| formula | symmetry | case | method | remark | result |
|---|---|---|---|---|---|
| Hf<sub>8</sub>Al<sub>2</sub>C<sub>3</sub>N<sub>3</sub> | P-3m1 | neutral Hf-site vacancy (VHf) (next to 3 C), 48-atom simulation cell, with respect to the elemental phases | r2SCAN+D3(BJ)-ATM | - | defect formation energy 5.7 eV |
| AgC<sub>2</sub>N<sub>3</sub> | Pnma | Bi replacing Ag (BiAg), dopant: Bi, 25% | r2SCAN0 | doubtful | calculated maximum gap around the Fermi energy 1.372 eV; calculated HOMO-LUMO energy gap ΔE<sub>HL</sub> 1.372 eV |